Simulation summary

Formula; Space group; Theory; min. internuclear distance [angstrom]
Au3In2Sn; P21/m; DFT (PBEsol); 2.725
Ti5V3C2N2; Cm; r2SCAN meta-GGA; 2.001